Calculated properties

Formula  Symmetry  Case  Method  Remark  Marcus barrier height for electron trapping at the defect with charge +2 [eV]  Height of the crossing point above the initial-state minimum in the configuration coordinate diagram, hole capture at q = +1 [eV]  Marcus hole-capture barrier, q = +1 [eV]
magnesium oxide  Fm3̄m  Pt at the Mg position (Pt_Mg), net magnetization 0 μB (q = +2), 1 μB (q = +1)  HSE06  the carrier changes its orbital on the way; such barriers missed their lab check, and real ones can be far lower  0.61  0.18  0.13